First-principles data

- Cu7InO4 (space group P2/m, No. 10), -1.5% strain applied along the [001] axis: GGA-PBE (remark: doubtful: the gap is so narrow that the bands may be inverted) hole mass (harmonic mean over directions) 0.989 m_e
- GeTi2O6 (space group C2): GGA-PBE (remark: doubtful) hole mass (harmonic mean over directions) 2.623 m_e
- ZrO2 (space group Pbcn): GGA-PBEsol hole mass (harmonic mean over directions) 2.748 m_e
- AgCl2Li (space group P3m1, No. 156): GGA-PBE (remark: doubtful) hole mass (harmonic mean over directions) 2.287 m_e
- Be2ClInN2 (space group P-6m2, No. 187): GGA-PBE (remark: doubtful) hole mass (harmonic mean over directions) 0.878 m_e
- InAlN2 (space group P3m1): GGA-PBEsol hole mass (harmonic mean over directions) 0.366 m_e
- I2NaTl (space group P4/mmm, No. 123): r²SCAN+rVV10 hole mass (harmonic mean over directions) 0.578 m_e
- CsRbSc2Se4 (space group C2/m, No. 12), -1.5% uniaxial deformation along [001], cell otherwise fixed: GGA-PBE hole mass (harmonic mean over directions) 0.389 m_e, energy relative to the unstrained cell 1.548 meV/atom, uniaxial stress, positive in tension -1.087 GPa
- silver diphosphide (space group P21/c, No. 14): GGA-PBEsol hole mass (harmonic mean over directions) 0.283 m_e
- ClLaTe (space group P4/nmm, No. 129), -1.2% strain applied along the [110] axis: AM05 hole mass (harmonic mean over directions) 0.438 m_e
- AlGa2InO6 (space group R3, No. 146): GGA-PBEsol hole mass (harmonic mean over directions) 1.637 m_e
- AlCu2GaSe4 (space group I-4, No. 82): GLLB-SC hole mass (harmonic mean over directions) 0.307 m_e
- alpha-silicon nitride (space group P31c, No. 159), -1.5% strain applied along the [11-20] axis: GGA-PBEsol hole mass (harmonic mean over directions) 1.404 m_e, energy relative to the unstrained cell 2.539 meV/atom, uniaxial stress, positive in tension -5.010 GPa
- AsMg2RbSe (space group I-4m2, No. 119): r²SCAN (remark: doubtful) hole mass (harmonic mean over directions) 0.973 m_e
- cadmium carbonate (space group Pnma, No. 62): GGA-PBEsol (remark: doubtful) hole mass (harmonic mean over directions) 2.163 m_e
- Li2NbO6Ta (space group R3, No. 146): DFT-LDA hole mass (harmonic mean over directions) 2.115 m_e
- ZnSnO3 (space group Ibam): GGA-PBE (remark: doubtful) hole mass (harmonic mean over directions) 2.605 m_e
- ClLiO2Se2 (space group Imm2, No. 44), same cell size and shape as LiS2O2Cl: PBEsol+D3 hole mass (harmonic mean over directions) 0.979 m_e
- GeN8Sn5 (space group Pm, No. 6): SCAN (remark: doubtful) hole mass (harmonic mean over directions) 2.098 m_e
- Al5N6Y (space group P-3m1, No. 164), same cell size and shape as YGa5N6: r²SCAN hole mass (harmonic mean over directions) 0.477 m_e
- AuF6SnTl (space group P3m1, No. 156): GGA-PBE (remark: doubtful) hole mass (harmonic mean over directions) 4.303 m_e
- AlO6Pb2Ta (space group P4/mmm, No. 123): GGA-PBEsol hole mass (harmonic mean over directions) 0.470 m_e
- MoTe4W, sheet, +2.4% equibiaxial in-plane strain: PBE+rVV10L hole mass (harmonic mean over directions) 0.487 m_e
- KNaH2Te2 (space group Pm), +2.4% uniaxial strain along [010]: GGA-PBE hole mass (harmonic mean over directions) 0.646 m_e, energy relative to the unstrained cell -0.095 meV/atom, uniaxial stress, positive in tension 0.011 GPa
- cubic perovskite BZO, +1.2% strain applied along the [111] axis: GGA-PBEsol hole mass (harmonic mean over directions) 1.173 m_e, energy relative to the unstrained cell 1.358 meV/atom, uniaxial stress, positive in tension 2.615 GPa
- Ge4S2SeTe (space group Cm), +1.5% uniaxial strain along [001]: RPBE (remark: doubtful: it relaxed to a cell whose proportions differ from the given one's by over 8%) hole mass (harmonic mean over directions) 0.878 m_e, energy relative to the unstrained cell 0.699 meV/atom, uniaxial stress, positive in tension 0.561 GPa
- AlGaP2 (space group R3m, No. 160): r²SCAN hole mass (harmonic mean over directions) 0.282 m_e
- Cd2S3SeZn2 (space group P3m1, No. 156): GLLB-SC hole mass (harmonic mean over directions) 0.415 m_e
- Al4GaN6Y (space group Cm, No. 8): GGA-PBE (remark: doubtful) hole mass (harmonic mean over directions) 3.304 m_e
- TiSiO4 (space group P-6m2): TASK (remark: doubtful) hole mass (harmonic mean over directions) 1.588 m_e
- TiO2 (space group Fd-3m), +2.4% biaxial strain in the (001) plane, other dimensions held: PBE+U (remark: doubtful) hole mass (harmonic mean over directions) 1.450 m_e; vs expt.: unstrained TiO2 (anatase, I41/amd): hole mass 0.8 m_e (298 K)
- AlGa4InN6 (space group Cm, No. 8): GGA-PBEsol hole mass (harmonic mean over directions) 0.486 m_e